Computed values

compound	symmetry	functional	result
MgIn14Bi	Amm2	DFT (r2SCAN)	In-5s N(EF) per eV per In atom 0.12; In-5p N(EF) per eV per In atom 0.29; Bi-6s N(EF) per eV per Bi atom 0.042; Bi-6p N(EF) per eV per Bi atom 0.40
YFe3Si2	P63/mmc	DFT (r2SCAN)	Y-4d N(EF) per eV per Y atom 0.47; Fe-3d N(EF) per eV per Fe atom 0.53; Si-3p N(EF) per eV per Si atom 0.20
Pd6Al2B	Fm-3m	DFT (r2SCAN)	Pd-4d N(EF) per eV per Pd atom 0.29; Al-3p N(EF) per eV per Al atom 0.50; B-2p N(EF) per eV per B atom 0.24
Hf2SbAs	P63/mmc	DFT (r2SCAN)	Hf-5d N(EF) per eV per Hf atom 0.42; Sb-5s N(EF) per eV per Sb atom 0.005; Sb-5p N(EF) per eV per Sb atom 0.032; As-4s N(EF) per eV per As atom 0.001; As-4p N(EF) per eV per As atom 0.021
ScMgCu10	Pmmm	DFT (r2SCAN)	Sc-3d N(EF) per eV per Sc atom 1.09; Cu-3d N(EF) per eV per Cu atom 0.11
Mg2FePd9	P4/mmm	DFT (r2SCAN)	Fe-3d N(EF) per eV per Fe atom 0.59; Pd-4d N(EF) per eV per Pd atom 0.85
Mn6GaAl	P4/mmm	DFT (r2SCAN)	Mn-3d N(EF) per eV per Mn atom 0.63; Ga-4s N(EF) per eV per Ga atom 0.045; Ga-4p N(EF) per eV per Ga atom 0.40; Al-3p N(EF) per eV per Al atom 0.29
γ-Ga	Cmcm	DFT (r2SCAN)	Ga-4s N(EF) per eV per Ga atom 0.065; Ga-4p N(EF) per eV per Ga atom 0.22
HfPd6Cu5	Cmmm	DFT (r2SCAN)	Hf-5d N(EF) per eV per Hf atom 0.42; Pd-4d N(EF) per eV per Pd atom 0.17; Cu-3d N(EF) per eV per Cu atom 0.14
CaBi2IrO8	Cmmm	DFT (r2SCAN)	Ca-3d N(EF) per eV per Ca atom 0.020; Bi-6s N(EF) per eV per Bi atom 0.078; Bi-6p N(EF) per eV per Bi atom 0.007; Ir-5d N(EF) per eV per Ir atom 0.35; O-2p N(EF) per eV per O atom 0.093
Y2MgAg	Fm-3m	DFT (r2SCAN)	Y-4d N(EF) per eV per Y atom 1.24; Ag-4d N(EF) per eV per Ag atom 0.087
TmNi3Ga2	P6/mmm	DFT (r2SCAN)	Tm-5d N(EF) per eV per Tm atom 0.45; Ni-3d N(EF) per eV per Ni atom 0.41; Ga-4s N(EF) per eV per Ga atom 0.023; Ga-4p N(EF) per eV per Ga atom 0.30